{"formula": "Ti3RuPt2Fe3Al3", "sg": "Imm2", "xc": "vdW-DF-cx", "remark": "doubtful: it includes the strain energy of another functional's geometry", "mixing enthalpy with respect to F-43m TiRuFeAl and F-43m TiPtFeAl [meV/atom]": -48.78}